Calculated properties

monoclinic CoO2 [C2/m] by r2SCAN+U+rVV10 → density-of-states mass m_d* for holes 4.1 m_0, effective density of states at the valence band edge at room temperature 2.1e+20 per cm³, energy separation to the next valence band of the same spin 0.11 eV
monoclinic GeMgO3 [P2_1/m] by r2SCAN+rVV10 → density-of-states mass m_d* for holes 8.3 m_0, effective density of states at the valence band edge at room temperature 6e+20 per cm³, ΔE(VB1–VB2) 0.00 eV
monoclinic AlIn2SbSe6 [C2/c] by r2SCAN+rVV10 → density-of-states mass m_d* for holes 1.9 m_0, effective density of states at the valence band edge at room temperature 6.8e+19 per cm³, ΔE(VB1–VB2) 0.11 eV
orthorhombic AsGeTe [Pnna] by r2SCAN+rVV10 → density-of-states mass m_d* for holes 4.7 m_0, effective density of states at the valence band edge at room temperature 2.5e+20 per cm³, ΔE(VB1–VB2) 0.00 eV
orthorhombic Br4S [Ama2] by r2SCAN+rVV10 → density-of-states mass m_d* for holes 5.4 m_0, effective density of states at the valence band edge at room temperature 3.1e+20 per cm³, ΔE(VB1–VB2) 0.00 eV
C22H24Cd2N6O14 [P-1] by r2SCAN+rVV10 → density-of-states mass m_d* for holes 13 m_0, effective density of states at the valence band edge at room temperature 1.2e+21 per cm³, ΔE(VB1–VB2) 0.03 eV
YI2Cl [C2/m] by r2SCAN+rVV10 → density-of-states mass m_d* for holes 1.3 m_0, effective density of states at the valence band edge at room temperature 3.6e+19 per cm³, ΔE(VB1–VB2) 0.39 eV
monoclinic Br6SnV2 [C2/m] by r2SCAN+U+rVV10 → density-of-states mass m_d* for holes 3.2 m_0, effective density of states at the valence band edge at room temperature 1.4e+20 per cm³, energy separation to the next valence band of the same spin 0.34 eV
monoclinic BrF2Tl [C2/m] by r2SCAN+rVV10 → density-of-states mass m_d* for holes 5.3 m_0, effective density of states at the valence band edge at room temperature 3.1e+20 per cm³, ΔE(VB1–VB2) 0.00 eV
monoclinic C3H5AgOS2 [P2_1/c] by r2SCAN+rVV10 → density-of-states mass m_d* for holes 9.1 m_0, effective density of states at the valence band edge at room temperature 6.8e+20 per cm³, ΔE(VB1–VB2) 0.00 eV
LiHgSBr [Pmma] by r2SCAN+rVV10 → density-of-states mass m_d* for holes 3.7 m_0, effective density of states at the valence band edge at room temperature 1.8e+20 per cm³, ΔE(VB1–VB2) 0.00 eV
Na2H2P2O6·6H2O [C2/c] by r2SCAN+rVV10 → density-of-states mass m_d* for holes 12 m_0, effective density of states at the valence band edge at room temperature 1.1e+21 per cm³, ΔE(VB1–VB2) 0.10 eV
orthorhombic C2H2AgN7O4 [P2_12_12_1] by r2SCAN+rVV10 → density-of-states mass m_d* for holes 7.3 m_0, effective density of states at the valence band edge at room temperature 5e+20 per cm³, ΔE(VB1–VB2) 0.00 eV
monoclinic Na2O3Pb2 [C2/m] by r2SCAN+rVV10 → density-of-states mass m_d* for holes 4.4 m_0, effective density of states at the valence band edge at room temperature 2.3e+20 per cm³, ΔE(VB1–VB2) 1.14 eV
monoclinic B2S3 [P2_1/c] by r2SCAN+rVV10 → density-of-states mass m_d* for holes 2.3 m_0, effective density of states at the valence band edge at room temperature 9e+19 per cm³, ΔE(VB1–VB2) 0.00 eV
triclinic Br3Mn [P-1] by r2SCAN+U+rVV10 → density-of-states mass m_d* for holes 11 m_0, effective density of states at the valence band edge at room temperature 8.9e+20 per cm³, energy separation to the next valence band of the same spin 0.10 eV
orthorhombic AcClI2 [Cmcm] by r2SCAN+rVV10 → density-of-states mass m_d* for holes 4.5 m_0, effective density of states at the valence band edge at room temperature 2.4e+20 per cm³, ΔE(VB1–VB2) 0.00 eV
monoclinic I6Mg2Sn [C2/m] by r2SCAN+rVV10 → density-of-states mass m_d* for holes 1.3 m_0, effective density of states at the valence band edge at room temperature 3.8e+19 per cm³, ΔE(VB1–VB2) 0.98 eV
triclinic CaMg(HAsO4)2·2H2O [P-1] by r2SCAN+rVV10 → density-of-states mass m_d* for holes 13 m_0, effective density of states at the valence band edge at room temperature 1.1e+21 per cm³, ΔE(VB1–VB2) 0.01 eV
monoclinic Br11Hg5Rb [C2/m] by r2SCAN+rVV10 → density-of-states mass m_d* for holes 7.2 m_0, effective density of states at the valence band edge at room temperature 4.8e+20 per cm³, ΔE(VB1–VB2) 0.00 eV
CaSnSiS4 [P21/m] by r2SCAN+rVV10 → density-of-states mass m_d* for holes 1.1 m_0, effective density of states at the valence band edge at room temperature 3e+19 per cm³, ΔE(VB1–VB2) 0.27 eV
triclinic AsBaFSe2 [P-1] by r2SCAN+rVV10 → density-of-states mass m_d* for holes 5.0 m_0, effective density of states at the valence band edge at room temperature 2.8e+20 per cm³, ΔE(VB1–VB2) 0.02 eV
monoclinic CoInS3Ti [P2_1/m] by r2SCAN meta-GGA → density-of-states mass m_d* for holes 4.4 m_0, effective density of states at the valence band edge at room temperature 2.3e+20 per cm³, energy separation to the next valence band of the same spin 0.13 eV
triclinic C24H20N2O10Pb2 [P-1] by r2SCAN+rVV10 → density-of-states mass m_d* for holes 10 m_0, effective density of states at the valence band edge at room temperature 7.9e+20 per cm³, ΔE(VB1–VB2) 0.00 eV
Cd(IO3)2 [P212121] by r2SCAN+rVV10 → density-of-states mass m_d* for holes 7.9 m_0, effective density of states at the valence band edge at room temperature 5.6e+20 per cm³, ΔE(VB1–VB2) 0.00 eV
LiHI [Immm] by r2SCAN+rVV10 → density-of-states mass m_d* for holes 4.2 m_0, effective density of states at the valence band edge at room temperature 2.2e+20 per cm³, ΔE(VB1–VB2) 0.25 eV
triclinic InSe3 [P1] by r2SCAN+rVV10 → density-of-states mass m_d* for holes 2.5 m_0, effective density of states at the valence band edge at room temperature 9.9e+19 per cm³, ΔE(VB1–VB2) 0.42 eV
orthorhombic ClOV [Pmmn] by r2SCAN+U+rVV10 → density-of-states mass m_d* for holes 13 m_0, effective density of states at the valence band edge at room temperature 1.2e+21 per cm³, energy separation to the next valence band of the same spin 0.00 eV
monoclinic Ca2Cl6Mg [C2/m] by r2SCAN+rVV10 → density-of-states mass m_d* for holes 2.4 m_0, effective density of states at the valence band edge at room temperature 9.2e+19 per cm³, ΔE(VB1–VB2) 0.14 eV
monoclinic BiF3N [C2/c] by r2SCAN meta-GGA → density-of-states mass m_d* for holes 7.7 m_0, effective density of states at the valence band edge at room temperature 5.4e+20 per cm³, ΔE(VB1–VB2) 0.00 eV
TlMnBr6 [C2/m] by r2SCAN+U+rVV10 → density-of-states mass m_d* for holes 4.5 m_0, effective density of states at the valence band edge at room temperature 2.4e+20 per cm³, energy separation to the next valence band of the same spin 0.01 eV
AgPdCl6 [C2/c] by r2SCAN+rVV10 → density-of-states mass m_d* for holes 5.8 m_0, effective density of states at the valence band edge at room temperature 3.5e+20 per cm³, energy separation to the next valence band of the same spin 0.15 eV